Simulation summary

1. HfH2S (space group P-3m1): HSE06 theoretical band gap E_g 1.57 eV
2. Ba3GaSbO7 (space group I4mm, #107): HSE06 theoretical band gap E_g 2.89 eV
3. strontium phosphide (Sr5P8) (space group C2/m, #12): HSE06 theoretical band gap E_g 1.87 eV
4. wurtzite-kesterite Ag2ZnSiS4: DD-RSH-CAM with spin-orbit coupling theoretical band gap E_g 3.56 eV; vs expt.: band gap = 3.28 eV (monoclinic, direct)
5. CaY2Se2S2 (space group P2/m): DD-RSH-CAM with spin-orbit coupling theoretical band gap E_g 2.82 eV
6. Ca2Sn3O8 (space group C2/m): TASK theoretical band gap E_g 4.45 eV
7. La2(CN2)NCl (space group Cmmm): r2SCAN+rVV10 theoretical band gap E_g 2.07 eV
8. Ba6PtAg intermetallic (space group C2, #5): r2SCAN theoretical band gap E_g 0.00 eV